Task: estimate the r²SCAN+rVV10 result for a tellurium atom occupying a sulfur lattice site in stibnite Sb2S3 (Wyckoff 4c, CN = 3 (Sb), d_avg = 2.63 Å).
Answer: shortest Te–S bond length, q = +2 2.50 Å, Te dopant offset from the lattice site at q = +2 0.55 Å, shortest Te–Sb bond length, q = -2 2.84 Å and Te dopant offset from the lattice site at q = -2 0.29 Å